Computed values

Crystal  Space group  System  Theory  Remark  Electron effective mass m* [m₀]
Zn₃CaTe₄  Amm2  -  mBJ  -  0.22
Mg2CdZn2O5  R3m  +3% uniaxial strain along [0001], other dimensions held  r2SCAN  -  0.26
Zr₂HfSiO₈  P2/m  lattice parameters set to HfZr₂TiO₈ values  RPBE  -  0.92
ordered PbGeSe₁.₅Te₀.₅  Pm  -  rev-vdW-DF2  doubtful: the gap is so narrow that the bands may be inverted  0.31
ordered Zn₀.₅Cd₀.₅S₀.₅Se₀.₅  Pm  uniaxial strain ∥ [010]: +1%  PBEsol  -  0.10
LiCaP  P-62m  -  LDA  -  0.35
barium monoferrite (Fe₂BaS₄)  I4/m  biaxially strained by +1.6% in the (001) plane  r2SCAN  doubtful  2.98
ordered Ge₀.₅Si₂.₅N₄  Pm  +3% uniaxial deformation along [010], cell otherwise fixed  GFN1-xTB (tight binding)  -  0.88